Simulation summary

We ran rev-vdW-DF2 on the band of the symmetric C-H stretch of CH3 bonded to Si (3 modes per cell) at the reacting site before the step O-SiMe3* + AlMe3 → O-AlMe2* + SiMe4 (earlier: SiMe3(NMe2) binds at O-H and loses NMe2 as HNMe2) on α-cristobalite SiO2(101) with 4.9 single silanols per nm² (1.6 nm² cell) (remark: not checked against measurements) and found that its infrared intensity I_⊥ (per cell, field perpendicular to the surface plane) is 2.5 km/mol.